ZrNi2Si2 (Fmmm, #69) / HISS / density of states N(E) averaged over approximately E_F ± 0.4 eV 0.340 states/eV per atom